Computed values

* ScIrGa4Al in P4/mmm: r2SCAN formation energy -0.5 eV/atom
* Pd3Pt3In in P6_3/m: r2SCAN field gradient Vzz (Pd) 2.78 ×10²¹ V/m², field gradient's asymmetry (Pd) 0.44, quadrupole coupling size (Pd) 44.4 MHz, highest NQR line (Pd) 12.9 MHz, field gradient Vzz (In) 3.95 ×10²¹ V/m², field gradient's asymmetry (In) 0.00